Computed values

CF2 adsorbed on the bare (111) facet of Ir, molecularly adsorbed at 0.98 per nm²; r2SCAN+rVV10; shortest adsorbate–surface C–Ir distance 2.06 angstrom; largest change in C-F bond length on adsorption 0.053 angstrom